First-principles data

RPBE ΔSCF on r2SCAN+rVV10 geometries predicts that a surface Ru atom (bonded to 6 Al and 4 Ru, and to Ti of the adsorbate; 0.1 Å below the adsorbate-free surface's top heavy atom) beside reacted TiCl4 (split into Cl3Ti (on Al and Ru) and Cl (on Al and Ru)) on bare RuAl(110) (coverage 1.00 per nm²) (remark: its lab check passed, but had no case like this; other products may be lower) has a core-level Ru 3d5/2 binding-energy shift (relative to the substrate's own line) of 0.45 eV.